First-principles data

PBE0-D3(BJ)//ωB97X-D3(BJ) predicts that gaseous V(SMe)4 (name: tetrakis(methanethiolato)vanadium) (remark: not checked against measurements) has a vertical electron affinity of 1.72 eV, an adiabatic electron affinity of 2.25 eV and an anion vertical detachment energy of 2.55 eV.
B2GP-PLYP-D3(BJ)//ωB97X-D3(BJ) predicts that gaseous CrO2I2 (name: diiododioxochromium) (remark: not checked against measurements; the double hybrid and the other functionals disagree; spin-contaminated; this method's vertical and adiabatic electronic energies are in an impossible order, so at least one is poor; probably a little low, as the bonds to iodine come out too short) has a vertical electron affinity of 1.33 eV.